{"compound": "rhombohedral calcium lead uranium sulfide Ca₂PbUS₆", "space_group": "R3", "method": "r2SCAN+rVV10", "hole effective mass in the ab plane [m₀]": 1.4, "effective hole mass along the crystallographic c axis [m₀]": 0.88}
{"compound": "Mg2Ag7Al2", "space_group": "Imm2", "method": "r2SCAN", "mean atoms-in-molecules (AIM) charge on Mg [e]": 1.58, "mean atoms-in-molecules (AIM) charge on Ag [e]": -0.74, "mean atoms-in-molecules (AIM) charge on Al [e]": 1.01}
{"compound": "monoclinic calcium silver ruthenium oxide Ca₂Ag₃RuO₆", "space_group": "C2/m", "method": "HSE06", "theoretical direct band gap [eV]": 1.94}
{"compound": "orthorhombic Ca-Mg-Zn compound Ca₃Mg₃Zn₈", "space_group": "Immm", "method": "r2SCAN", "stiffness coefficient c44 [GPa]": 29.6, "stiffness coefficient c55 [GPa]": 22.6, "stiffness coefficient c66 [GPa]": 38.7}
{"compound": "hexagonal La-Ni-Al compound LaNi₃Al₂", "space_group": "P6/mmm", "method": "r2SCAN", "V/N [Å³/atom]": 15.6}
{"compound": "RbTcO3", "space_group": "P-1", "method": "HSE06", "largest unsigned sphere-projected magnetic moment among technetium sites [μ_B]": 0.46, "largest unsigned sphere-projected magnetic moment among oxygen sites [μ_B]": 0.13}
{"compound": "tetragonal Ca-Pt-Ga compound Ca₅PtGa₂", "space_group": "I4/mcm", "method": "r2SCAN", "mean atoms-in-molecules (AIM) charge on Ca [e]": 1.26, "mean atoms-in-molecules (AIM) charge on Pt [e]": -2.87, "mean atoms-in-molecules (AIM) charge on Ga [e]": -1.69}
{"compound": "Ba2NdRuO6", "space_group": "C2/m", "method": "r2SCAN", "mean atoms-in-molecules (AIM) charge on Ba [e]": 1.58, "mean atoms-in-molecules (AIM) charge on Nd [e]": 2.14, "mean atoms-in-molecules (AIM) charge on Ru [e]": 2.15, "mean atoms-in-molecules (AIM) charge on O [e]": -1.24}